We ran DFT-PBEsol on Sn3PbS8 (P422) and found that its bulk modulus B$_{0}$ is 60 GPa.
We ran Stillinger-Weber (force field) on Hg5S2Se2Te (I-4m2) and found that its bulk modulus B$_{0}$ is 54 GPa.
When NaICl2 (C2/c) is calculated with DFT-PBEsol, the bulk modulus B$_{0}$ is 13 GPa.
When CaS$_{2}$ (I4/mcm) is calculated with DFT (LDA), the bulk modulus B$_{0}$ is 69 GPa.
When Lu$_{2}$Ba$_{3}$O$_{7}$ (I4/mmm) is calculated with hybrid DFT (HSE06), the bulk modulus B$_{0}$ is 98 GPa.
When SnPb$_{2}$Cd$_{2}$S$_{5}$ (R3m) is calculated with DFT-PBEsol, the bulk modulus B$_{0}$ is 69 GPa.
We ran DFT-PBEsol on In$_{2}$Mg$_{3}$AgLa (P$\bar{4}$m2) and found that its bulk modulus B$_{0}$ is 52 GPa.
We ran PET-OMAD-S (machine-learned potential) on Mo$_{2}$Nb$_{3}$HfN$_{6}$ (P3m1) and found that its bulk modulus B$_{0}$ is 299 GPa.
We ran PET-MAD-S 1.6 (machine-learned potential) on Au$_{4}$Pd$_{2}$Sr (I4/mmm) and found that its bulk modulus B$_{0}$ is 102 GPa.
We ran PET-OMAD-S (machine-learned potential) on YZrBi (I4/mmm) and found that its bulk modulus B$_{0}$ is 74 GPa.
When ordered Sn$_{0.3}$Si$_{0.7}$ (I$\bar{4}$m2) is calculated with SevenNet-l3i5 (machine-learned potential), the bulk modulus B$_{0}$ is 68 GPa.
We ran PET-OMAD-S (machine-learned potential) on Sn$_{4}$SrSe$_{5}$ (Immm) and found that its bulk modulus B$_{0}$ is 46 GPa.